DFT results

compound; symmetry; case; observed; theory; cell length a [angstrom]; unit-cell parameter b [angstrom]; unit-cell edge length c [angstrom]; density [g cm⁻³]; average nearest-neighbor distance [angstrom]; shortest P–neighbor distance in the first coordination shell [angstrom]
silicon monophosphide; C2/m, No. 12; under uniaxial strain of -1.5% in the [010] direction; unstrained SiP (Cmc21): density = 2.4 g/cm³ (powder); r2SCAN+D3(BJ); 15.85; 3.465; 9.294; 2.416; 2.256; 2.250